Calculated properties

Crystal	Space group	Theory	Result
LiCdAlP₂	No. 115	HSE06	calculated Eg (direct) 1.92 eV
Yb2VO4	Pbca	r2SCAN+U	net spin moment 0.14 μB per atom
Na2Sr2W3O12	P1	HSE06	E_form -2.44 eV/atom
KSrTaTcO₆	No. 216	r2SCAN+rVV10	highest magnetic moment on any atom 1.56 μB; saturation magnetic polarisation Js 0.00 T; energy change from FM to the most stable non-FM ordering -129.6 meV per magnetic atom